Computed values

Crystal & Space group & System & Functional & Remark & Result \\
\hline
aluminum antimonide & R-3m & freestanding sheet, 1 layer & optB88-vdW & - & DOS within ~0.2 eV of EF 0.453 states/eV per atom \\
Cu2Al3 & - & (010) film, about 9 Å thick ({331} on the underlying cubic axes), with Sn for the outermost Al & optB88-vdW & - & DOS within ~0.2 eV of EF 0.355 states/eV per atom \\
Zr2CN & R-3m & - & r2SCAN meta-GGA & - & DOS within ~0.2 eV of EF 0.235 states/eV per atom; average Fermi velocity 8.646 10⁵ m/s \\
PtInAl & F-43m & (110) surface, 11.0 Å film & DFT (PBE) & doubtful & DOS within ~0.2 eV of EF 0.434 states/eV per atom \\
FeRu & Pm-3m & (1 1 0) facet, 10.5 Å film & vdW-DF-cx & - & DOS within ~0.2 eV of EF 1.477 states/eV per atom; spin polarization around the Fermi energy -3.97 %; largest single-site spin moment (m_max) 2.834 μ_B \\
Mo2WC3 & P-6m2 & (11-20) facet, 7.2 Å film & DFT (PBE) & doubtful & DOS within ~0.2 eV of EF 0.384 states/eV per atom \\
MoPt2-type Ni2V & - & (0 1 0) facet, 5.3 Å film & DFT-LDA & - & DOS within ~0.2 eV of EF 1.698 states/eV per atom \\
InGaBi2 & P-4m2 & (001) surface, 4.8 Å film & DFT (PBEsol) & doubtful & DOS within ~0.2 eV of EF 0.297 states/eV per atom \\